Calculated properties

Task: estimate the DFT-PBE result for magnesium zinc oxide (MgZnO2) (P3m1, trigonal) (P3m1-ordered, unlike-pair fraction 25%).
Answer: calculated Eg 1.57 eV
In the lab, Mg0.5Zn0.5O (alloy) shows a band gap of 4.5 eV (film, metastable solid solution).